Task: estimate the r2SCAN+SOC result for the (001) face of Al6NbTi5 (No. 71) (11.9 Å film).
Answer: density of states within about 0.2 eV of the Fermi level 0.737 states/eV per atom

Q: What does SevenNet-l3i5 (machine-learned potential) give for Zn4MgO5 (No. 71)?
A: The shear modulus (Hill average) is 64.42 GPa, the Young's modulus (Hill average) is 171.1 GPa, the Poisson's ratio (Hill average) is 0.328, the longitudinal speed of sound in a polycrystal is 6.465 km/s, the transverse speed of sound in a polycrystal is 3.272 km/s and the elastic Debye temperature is 505.3 K.

Q: What does PBEsol give for the (100) face of Ir2NpSi2 (No. 129) (8.2 Å film) (remark: not the ground state)?
A: The net magnetic moment is 0.76 μB per atom.

Q: What does HISS give for Hf4K3CsTe8 (No. 160)?
A: The calculated band gap is 0.00 eV.

Task: estimate the r2SCAN result for the (11-20) face of Sc2PBi (No. 166) (3.8 Å film).
Answer: mean distance to the nearest neighbour 2.599 Å, distance between the film's outermost nuclei 3.013 Å and shortest distance between two atoms 2.498 Å

Task: estimate the r2SCAN+SOC result for the (110) face of InAuZr (No. 216) (6.8 Å film) (remark: doubtful: it includes the strain energy of another functional's geometry).
Answer: surface energy 1.77 J/m²

Task: estimate the EV93 result for a slab cut parallel to the (10-10) plane of AlLa6Sb2 (about 7 Å thick (on the ordered crystal's own axes)).
Answer: work function 2.42 eV

Q: What does PET-OMat-S (machine-learned potential) give for Al substituting for Zn (Al_Zn) in ZnBe2Te3 (No. 9) (1 in 6)?
A: The substitution energy is 0.84 eV.

Task: estimate the r2SCAN result for the (11-20) face of Al3InP2Sb2 (No. 156) (8.3 Å film).
Answer: surface energy 0.56 J/m²

Task: estimate the r2SCAN result for Cd substituting for Sn (Cd_Sn) in Sn3Zr5 (No. 193) (1 in 12).
Answer: lattice constant a 8.513 Å, lattice constant c 5.808 Å, mean distance from the doped site to its 11 nearest neighbours 3.094 Å and change in volume per atom -0.079 %

Task: estimate the r2SCAN+rVV10 result for the (001) surface of NaCrF6 (Fm-3m) (8.1 Å film) (remark: doubtful: the reference from which the result counts may be unsound).
Answer: surface energy 0.05 J/m²

Q: What does PBEsol give for MgAu8Ga2 (C2/m)?
A: The calculated band gap is 0.00 eV.

Q: What does r2SCAN+rVV10 give for the (100) surface of Zr4NiGa (I422) (6.7 Å film)?
A: The calculated band gap is 0.00 eV.

Q: What does vdW-DF3-opt2 give for CuZr2Te4 (No. 227)?
A: The density of states within about 0.4 eV of the Fermi level is 0.486 states/eV per atom.

Q: What does DD-r2SCANH give for Ge substituting for P (Ge_P) (site 2 of 2) in Al5GaN4P2 (No. 8) (1 in 8) (remark: doubtful: a missing or small moment may come from starting with too little spin, or none)?
A: The calculated widest gap near the Fermi level is 0.374 eV, the calculated gap between filled and empty levels is 0.000 eV, the net spin moment of the cell is 0.000 μB and the largest spin moment on one atom is 0.000 μB.

Q: What does r2SCAN+rVV10 give for a neutral Ru antisite on the Ti site (Ru_Ti) (site 3 of 3) in Ru6NbTa2Ti3 (No. 99) (24-atom cell)?
A: The density of states within about 0.4 eV of the Fermi level is 0.821 states/eV per atom.

Q: What does PET-OMat-S (machine-learned potential) give for Ga8PtNiIr2Sr4 (No. 8)?
A: The volume is 21.6 Å³ per atom.

Task: estimate the PBEsol result for the (100) surface of MgRh2Zn2 (P4/mbm) (13.8 Å film).
Answer: density of states within about 0.2 eV of the Fermi level 0.461 states/eV per atom

Task: estimate the HSE06 result for PtCo2Mo (No. 119).
Answer: density of states within about 0.2 eV of the Fermi level 0.386 states/eV per atom, spin polarisation near the Fermi level 15.95 % and largest spin moment on one atom 2.126 μB

Q: What does r2SCAN+SOC give for the (010) face of AlRu3Sc2 (No. 65) (6.6 Å film) (remark: doubtful)?
A: The density of states within about 0.2 eV of the Fermi level is 1.037 states/eV per atom.

Q: What does PBEsol give for W substituting for Ti (W_Ti) in ilmenite-type TiMgO3 (1 in 8)?
A: The net spin moment of the cell is 2 μB.

Task: estimate the MACE-MPA-0 (machine-learned potential) result for the (101) surface of Ti3GaC (P4/mbm) (11.8 Å film).
Answer: surface energy 2.61 J/m²

Q: What does r2SCAN give for the (110) surface of RuIrCu (P4/nmm) (7.6 Å film)?
A: The surface energy is 2.82 J/m².

Q: What does r2SCAN give for Fe substituting for Mo (Fe_Mo) (site 2 of 2) in Ru5Mo3 (No. 187) (8.33% Fe)?
A: The lattice constant a is 2.735 Å, the lattice constant c is 17.43 Å, the mean distance from the doped site to its 12 nearest neighbours is 2.680 Å and the change in volume per atom is -1.116 %.